DFT results

* Cu₅In intermetallic (No. 189), (101̄0) surface plane, slab thickness = 15.9 Å: r2SCAN meta-GGA surface energy per unit area 1.61 J/m2
* CuSO4 (P-42c), neutral Ar interstitial, 24-atom cell: GGA-PBEsol largest displacement of a host atom 1.248 angstrom
* Ti5VRh6 (Immm), (001) surface, 12.1 Å film: GGA-PBEsol E_vac − EF 4.37 eV
* Sc₂TiRu₃Si₃ (scandium titanium ruthenium silicide) (No. 38), (010) surface plane, slab thickness = 5.8 Å: r2SCAN meta-GGA E_vac − EF 3.86 eV
* YRu₂ intermetallic (No. 194), (101̄0) surface plane, slab thickness = 4.5 Å: GGA-PBEsol DOS within ~0.2 eV of EF 1.581 states/eV per atom
* Cs2CaClI3 (Immm), (010) surface, 12.1 Å film: GGA-PBEsol VBM depth below vacuum 5.62 eV
* In₅Sn intermetallic (No. 155), (101̄0) surface plane, slab thickness = 4.9 Å: HSEsol E_vac − EF 4.23 eV
* Ta₄GaC₃ (tantalum gallium carbide) (No. 194): r2SCAN meta-GGA heat of formation -0.70 eV per atom